First-principles data

Within HISS, near-interface V_O, SiO2 on the polar faces of GaN (2.7 Å deep in a-SiO2 on N-face GaN (000-1), interface 2, 2 Si neighbours) (remark: one site in one model; not converged with the cell's size; the same calculation in HSE06 missed its lab check) is found to have an ε(+2/0) − E_VBM, GaN of 3.65 eV. interstitial H near the interface of Si3N4 on the polar faces of GaN (within amorphous Si3N4, 2.5 Å from interface 2, where it meets the (000-1) nitrogen face of GaN, attached to 1 N at charge +1 versus 1 Si at charge -1) was studied in HISS (remark: one site in one model; its depth differs with its charge; the same calculation in HSE06 missed its lab check), where its ε(+1/-1) − E_VBM, GaN equals 3.73 eV. Within HSE06, an O vacancy near the interface of Al2O3 on GaN(0001) (2.7 Å into the amorphous Al2O3 from interface 1, the Ga face, (0001), of GaN against Al2O3, at a site bonded to 3 Al) (remark: one site in one model; one charge is only metastable; includes a wider rearrangement of the stack; a nearby site is lower; a lower state of another sort isn't counted; not converged with the cell's size; a lower structure may be missing; this method missed its lab check) is found to have an ε(+2/0) − E_VBM, GaN of 3.45 eV, a thermodynamic transition level (+2/0), energy below the conduction band edge of GaN of -0.23 eV, a trap energy E_T − E_V for the +2/0 transition, with respect to the a-Al2O3 valence band of 4.15 eV and a CTL (+2/0) depth below the a-Al2O3 CBM of 1.29 eV.